Calculated properties

Task: estimate the r2SCAN result for LiHf$_2$N$_3$ [Cmcm].
Answer: mean atomic volume 13 Å³/atom

Task: estimate the r2SCAN result for SrRhPt [Imma].
Answer: density of states at the Fermi level with spin-orbit coupling 0.53 per eV per atom

Task: estimate the r2SCAN result for CuRhSe4 [C2/m].
Answer: bandwidth of hyperbolic dispersion 0.00 eV and average interband contribution to Im(ε) in the 800–2500 nm range 39

Q: What does r2SCAN give for TbMo2SbO9 [C2/c]?
A: The ⟨q$_{Bader}$⟩(Tb) is 2.34 e, the ⟨q$_{Bader}$⟩(Mo) is 2.75 e, the ⟨q$_{Bader}$⟩(Sb) is 2.02 e and the ⟨q$_{Bader}$⟩(O) is -1.10 e.

Q: What does r²SCAN+rVV10 give for Rb$_2$HfBr$_2$F$_4$ [I4/mmm]?
A: The closest Hf–F contact distance is 1.98 angstrom, the closest Hf–Br contact distance is 2.66 angstrom and the closest Rb–F contact distance is 2.78 angstrom.

Q: What does r2SCAN give for SrYAu2 [P4/mmm]?
A: The absorption cross section per particle volume (C$_{abs}$/V) for a small sphere immersed in water, 400 to 700 nm is 30 μm²/μm³ and the absorption cross section per particle volume (C$_{abs}$/V) for a small sphere immersed in water, 700 to 1350 nm is 7.6 μm²/μm³.

Task: estimate the r2SCAN result for NiRh$_4$Ir$_4$ [I4/mmm].
Answer: mean atomic volume 14 Å³/atom

Q: What does r²SCAN+U+rVV10 give for PaTiI$_6$ [P$\bar{3}$1m]?
A: The magnitude of C$_Q$(I) is 315 MHz and the I NQR frequency ν$_{NQR}$ (highest line) is 87.8 MHz.

Q: What does r2SCAN give for barium hexafluoroplatinate [R$\bar{3}$m]?
A: The hole eff. mass (ab plane) is 8.1 mₑ and the hole effective mass along the c axis is 17 mₑ.

Q: What does r2SCAN give for Pd$_7$Ge$_2$Sb [I4/mmm]?
A: The calculated bandgap is 0.0 eV.

Task: estimate the r2SCAN result for lanthanum tantalum oxynitride [Fmmm].
Answer: density of states effective mass for electrons 0.83 mₑ, effective conduction band density of states (300 K) 1.9e+19 cm^-3, energy offset of the second conduction band from the first 0.16 eV, m$_h$* 1.1 mₑ, m$_{dh}$* 2.0 mₑ and effective density of states in the valence band at room temperature 7.3e+19 cm^-3

Q: What does r²SCAN+rVV10 shifted to the HSE06 gap give for Ag2SeBr8 [P-1]?
A: The refractive index at 589 nm at 45° to the c axis is 2.74, the index of refraction at 589 nm along a principal axis tilted 41° from b is 3.03 and the index of refraction at 589 nm along a principal axis tilted 49° from b is 4.96.

Task: estimate the r²SCAN+rVV10 result for PtSiBi [R$\bar{3}$m].
Answer: EFG tensor eigenvalue V$_{zz}$ for Si 0.51 ×10²¹ V/m², (V$_{xx}$ − V$_{yy}$)/V$_{zz}$ at the Si site 0.00, EFG tensor eigenvalue V$_{zz}$ for Bi 13.1 ×10²¹ V/m², (V$_{xx}$ − V$_{yy}$)/V$_{zz}$ at the Bi site 0.00, magnitude of C$_Q$(Bi) 133 MHz and Bi NQR frequency ν$_{NQR}$ (highest line) 22.2 MHz

Q: What does r2SCAN give for HfTi$_2$Pd [P4mm]?
A: The N(E$_F$) is 0.91 per eV per atom.

Task: estimate the r2SCAN result for TiP4 [C2/c].
Answer: EFG tensor eigenvalue V$_{zz}$ for Ti 2.15 ×10²¹ V/m², (V$_{xx}$ − V$_{yy}$)/V$_{zz}$ at the Ti site 0.29, magnitude of C$_Q$(Ti) 12.8 MHz and Ti NQR frequency ν$_{NQR}$ (highest line) 2.73 MHz

Q: What does r2SCAN give for Mg$_3$Ag$_3$Ga$_8$ [Immm]?
A: The average Bader volume of Mg is 7.3 Å^3, the average Bader volume of Ag is 20.7 Å^3 and the average Bader volume of Ga is 21.0 Å^3.

Q: What does r2SCAN give for YNiAl$_2$ [Cmcm]?
A: The bandwidth of hyperbolic dispersion is 0.00 eV and the average interband contribution to Im(ε) in the 800–2500 nm range is 26.

Task: estimate the r²SCAN+rVV10 result for K3Er3ZrSe8 [R-3m] (remark: 4f levels left out).
Answer: calculated bandgap 1.7 eV

Task: estimate the r2SCAN result for BaCo$_2$In$_3$ [Cmcm].
Answer: logarithmic volume derivative of the magnetic moment 0.59 and bulk modulus B 60.2 GPa

Task: estimate the r²SCAN+U+rVV10 result for K3FeCl5 [I422].
Answer: EFG tensor eigenvalue V$_{zz}$ for Fe 18.8 ×10²¹ V/m² and (V$_{xx}$ − V$_{yy}$)/V$_{zz}$ at the Fe site 0.31

Q: What does r2SCAN give for Cs$_2$RbSiF$_7$ [Cmmm]?
A: The number of electrons in occupied 2p states per F atom is 5.7 and the fluorine 2p band centre (filled states only, valence band top at zero) is -2.92 eV.

Task: estimate the r2SCAN result for indium monosulfide [I4/mmm].
Answer: band gap pressure coefficient -25.9 meV/GPa, calculated band gap volume deformation potential 1.72 eV, calculated rate of change of the minimum vertical gap with the natural logarithm of volume -4.49 eV and bulk modulus B 66.5 GPa

Task: estimate the HSE06 result for Ca3Sn2O7 [Cmc21].
Answer: calculated bandgap 4.5 eV

Task: estimate the r²SCAN+rVV10 shifted to the HSE06 gap result for NaInAl$_2$Br$_8$ [P$\bar{3}$m1].
Answer: direct absorption onset at α = 1 μm⁻¹ 4.69 eV, calculated absorption onset energy minus bandgap 0.44 eV, direct absorption onset at α = 10 μm⁻¹ 4.83 eV, 589 nm absorption coefficient due to k-conserving transitions 0.00 per μm and ideal solar cell efficiency η (thickness L = 0.5 μm, direct absorption) 0.0 %